Calculated properties

compound & space group & system & method & remark & result \\
\hline
α-cristobalite SiO2(101) with 4.9 single silanols per nm² & - & band of the umbrella of SiH3 bonded to O (one mode per cell) at the reacting site after the step O-H* + SiH3(NiPr2) → O-SiH3* + HNiPr2, 1.6 nm² cell & PBEsol & not checked against measurements; another conformer than in r2SCAN+rVV10; the product may have lower forms & infrared intensity (per cell, field normal to the surface) 130 km/mol \\
aqueous cleavage of the Si-Si bond of SiF3-SiH2CH3 (a cluster model of carbon-doped silicon) by water & - & associative route in pure H₂O, 3 explicit waters in addition to the reactants & PBE0-D3(BJ)/SMD//B3LYP-D4 & this method missed its lab check; the change with temperature is unreliable; a lower path may exist & log10 of the Eyring rate per bond in s⁻¹ (80 °C, in pure water) -7.4; log10 of the Eyring rate per bond in s⁻¹ (160 °C, in pure water) -5.2 \\
the reaction RhCl(CO)2* → RhCl(CO)* + CO* on Rh(211) precovered with 3.7 Si per nm² & - & 1.07 nm² cell & r2SCAN+rVV10//rev-vdW-DF2 & the same calculation in rev-vdW-DF2 missed its lab check on clean surfaces' barriers; a bond is so stretched that an adsorbate may be little more than its pieces; a ligand is bound by another atom than usual; an adsorbed state may be short-lived; it may split as it lands; the slab's lower magnetic state isn't used & activation barrier from the adsorbed reactant 0.06 eV \\
HZO & P$\bar{1}$ & Pt at an interstitial site, ordered alloy, chemical potentials referenced to the elemental phases & rev-vdW-DF2 with HSE06 band edges & a lower state may be missing; not checked against measurements & formation energy with Fermi level in mid gap 4.04 eV; most stable charge with Fermi level in mid gap 2 e \\
lanthanum interstitial in amorphous GeO$_{2}$ & - & average of the lowest-energy sites of the cells & r2SCAN & not checked against measurements; a learned potential made the glass & transition level above valence band (+3/+1) 1.49 eV \\
3-atom magnesium nucleus on the clean ZrN(100) surface & - & most stable configuration found, no reaction with the surface & PBEsol & the same calculation in r2SCAN+rVV10 missed its lab check & binding energy per atom against isolated adatoms (positive if bound) 0.32 eV; energy to detach one atom as an isolated adatom 0.52 eV; energy per atom relative to the bulk metal 0.33 eV; binding energy per atom against free atoms (positive if bound) 1.39 eV \\
cobalt disilicide & Fm$\bar{3}$m & cleavage along a (111) plane doped with Ti at Co sites, fluorite lattice, Ti sheet at 2.05 per nm² = 1 per 4 2D primitive cells, neutral cell, interplanar spacing at the cut 1.53 Å, Si termination on both cleaved faces & r2SCAN & not checked against measurements & change in the relaxed work of separation per Ti atom (its segregation energy from the crystal to the new surface, negative if it embrittles) -1.21 eV; relative change in the relaxed work of separation (from the pure crystal's) -11.8 %; relaxed work of separation (both faces together) 2.96 J/m² \\
amorphous In-Zn-O with In:Zn = 1:3 & - & O atom (neighbours Zn at 1.88 Å (which has 4 O), Zn at 1.94 Å (4 O), Zn at 1.97 Å (4 O), Zn at 1.99 Å (4 O)), defect-free, melt-quenched sample 6, broadened by 1 eV, energy scale aligned to the experimental peak of ZnO & LAK with a full core hole on r2SCAN geometries & such values missed their lab check; a learned potential made the glass & onset of the O K-edge absorption (where the cross-section reaches 0.25 Mb) 532.25 eV; centroid of the O K-edge absorption (over 528 to 548 eV) 538.53 eV; peak energy of the O K-edge absorption (1st of 3 peaks) 533.7 eV; peak energy of the O K-edge absorption (2nd of 3 peaks) 536.2 eV; peak energy of the O K-edge absorption (3rd of 3 peaks) 544.7 eV \\
ZrO$_{2}$ with the monoclinic P21/c structure, La acceptors on 6.25% of the cation sublattice, O-site vacancies (1.56%) providing charge compensation & - & Zr$_{30}$La$_{2}$O$_{63}$ SQS supercell, one configuration, matched to the polar phase's (001) plane at -3% biaxial strain, own lowest-energy orientation & HSE06 on r2SCAN+rVV10 geometries & not checked against measurements & energy relative to the polar Pca21 film -19.0 meV per formula unit \\
La-doped layered hexagonal Zn$_{0.67}$Mg$_{0.33}$O with charge-compensating cation vacancies (La on 8.33%, vacancies on 4.17% of cation sites), layers held flat & - & unstressed, disorder represented by a single Zn$_{26}$Mg$_{16}$La$_{4}$O$_{48}$ quasirandom cell & r2SCAN+rVV10 & - & effective coordination number of O 4.3; mean bond length of O 2.053 Å \\
defective monolayer MoS$_{2}$ (one top-layer V_S per 16 top S sites) & - & etch step XeF2(g) → F (held as an anion, near the surface but with no covalent bond to it) + F (on 3 Mo) + Xe (near the surface, with no covalent bond to it) (XeF2 breaking its Xe-F bond), cell area 1.40 nm² & HSE06-D3(BJ)//r2SCAN+rVV10 & its k-points omit Γ, so the gap may be too wide & computed gap of the thin slab with its surface states (before the step) 1.68 eV; highest occupied level of the slab (before the step, relative to vacuum) -6.29 eV; lowest unoccupied level of the slab (before the step, relative to vacuum) -4.61 eV \\
uncovered (111) face of copper & - & C atom (bonded to H and 2 C; one of 2 alike) of intact adsorbed InCp, 1.14 nm⁻² coverage & PBEsol ΔSCF on r2SCAN+rVV10 geometries & its lab check passed, but had no case like this & core-level C 1s binding energy (from the Fermi level, calibrated to one measured line) 284.34 eV \\
interstitially incorporated Sn in H-containing amorphous SiBCN (8% H) & - & charge 0 e, most stable site in each amorphous cell, cell-averaged & r2SCAN & the glass is a bond-switching model; the guest binds to a flaw of the glass in some cells & Bader charge of Sn 1.14 e; net spin moment 0.0 μB \\
C-type yttrium oxide & - & Co atom occupying an Y lattice site, 6-fold O-coordinated Y site, mean distance 2.28 Å, total magnetic moment 6 μB for q = +2 and 5 μB for q = +1, metastable configuration for q = +1 & HISS & the same atoms are lower as another defect; the spin is unsure; a lower electronic state was found; the host also self-traps holes; such values missed their lab check & vertical photoionization energy (hole release from charge +2) 2.56 eV \\
amorphous Ga-Zn-O with Ga:Zn = 5:1 & - & Zn atom (bonded to 4 O; 3.72 Å from the defect) at an O vacancy holding two H (charge +2; as one H on metal and a hydroxyl; the missing O was bonded to 3 Ga; nearest metals Ga at 1.8 Å, Ga at 2.0 Å, Ga at 2.2 Å, Ga at 3.1 Å and Zn at 3.6 Å) & r2SCAN & not checked against measurements; a learned potential made the glass; without the cell's charged background, about 0.2 eV higher per unit of positive charge; with the core hole its sign may differ & initial-state Zn 1s binding-energy shift (relative to its element's mean in the defect-free film) 0.04 eV; initial-state Zn 1s binding-energy shift (relative to the same atom without the defect) 0.35 eV \\
the reaction SiH2I2* → SiH2I* + I* on Si-terminated tetragonal WSi2(112) precovered with 6.4 Br per nm² & - & 1.24 nm² cell & rev-vdW-DF2 & this method missed its lab check on clean surfaces' barriers; the layer has a lower arrangement that the search missed; the surface itself rearranges; the layer rearranges into a higher form than its reference, and a lower one may exist & energy of the transition state relative to the gas-phase reactant 1.40 eV \\